Calculated properties

formula; space group; case; functional; cell volume per atom [Å³ per atom]
GeSnO₂; P4mm, tetragonal; under an applied pressure of 2 GPa; r²SCAN+rVV10; 14.7